First-principles data

Within PBEsol+DMFT, Ta$_3$Co$_4$Ag (P3m1) is found to have a largest screened d-shell local moment in the paramagnetic phase of 1.153 μ_B, a maximum short-time (τ = 0) d-shell moment of 1.732 μ_B and a quasiparticle mass enhancement of 2.142. Within PBEsol+DMFT, Ta$_3$NbFe$_4$Co$_4$Ga$_4$ (P-43m) (-3% biaxial strain in the (111) plane) is found to have a largest screened d-shell local moment in the paramagnetic phase of 0.514 μ_B, a maximum short-time (τ = 0) d-shell moment of 1.719 μ_B and a quasiparticle mass enhancement of 1.725.